Zr2N2ClBr, sheet / hybrid DFT (HSE06) (remark: doubtful) / electron affinity 4.53 eV
SSb2Te2, 2D sheet / PBE+D3 (remark: doubtful) / electron affinity 4.97 eV
In5GaSe6, sheet / DFT-PBEsol (remark: doubtful) / electron affinity 4.38 eV
Ga3SSeTe, 2D sheet, +3% in-plane biaxial strain / DFT (LDA) / electron affinity 4.48 eV
S2SeTeZr2, 2D sheet, +3% in-plane biaxial strain / r2SCAN+SOC (remark: doubtful) / electron affinity 4.95 eV
F2Pb, 2D sheet / DFT-PBE / electron affinity 3.52 eV
ordered PtSe0.25S1.75, 2D sheet / HSE06@PBE (remark: doubtful) / electron affinity 4.41 eV
SnSSe, sheet, +3% biaxial strain in its plane / DFT-PBE (remark: doubtful) / electron affinity 5.25 eV
InSbSe2Te, 2D sheet / DFT-PBE / electron affinity 4.99 eV
BePTe3, sheet / DFT-PBE / electron affinity 4.45 eV
GaInSSe, 2D sheet, -1% in-plane biaxial strain / DFT-PBEsol / electron affinity 4.13 eV
Mo2SeS3, sheet, +1.6% biaxial strain in its plane / DFT-PBE (remark: doubtful) / electron affinity 4.22 eV